Formula, Symmetry, System, Method, Theoretical band gap [eV], observed
yttrium arsenate, I41/a, on the lattice of ScAsO4, r2SCANh, 6.8, -
AgScSeTe, R-3m, -, DD-r2SCANH, 1.7, -
RhPCl2, P3m1, -, LDA, 1.7, -
beta-tin, -, -, HISS, 0.0, "band gap = 0 eV (a metal, no gap)"
NaBeP, P-6m2, -, MS2, 1.0, -
InAlRaBr6, R3, -, HSE06+D3(BJ), 4.1, -
Mg5HgS3Se3, P3m1, -, DD-RSH-CAM, 3.0, -
V7Ru, Im-3m, -, WC, 0.0, -